Q: What does harmonic transition-state theory on RPBE//rev-vdW-DF2 give for cyclo[C(CH3)CH(O)CHCHCH]* + O* → cyclo[C(CH3)CH(O)CHCCH]* + OH* on Ir(100) (remark: the barrier may be too low, as DFT didn't follow the whole path)?
A: The common logarithm of the rate constant of the forward reaction in s⁻¹ per site, at 200 °C and unit coverages is 1.1, the common logarithm of the rate constant of the forward reaction in s⁻¹ per site, at 300 °C and unit coverages is 3.1, the common logarithm of the rate constant of the forward reaction in s⁻¹ per site, at 400 °C and unit coverages is 4.6 and the log10 of the reverse rate constant in s⁻¹ at 300 °C, per site at unit coverages is 5.2.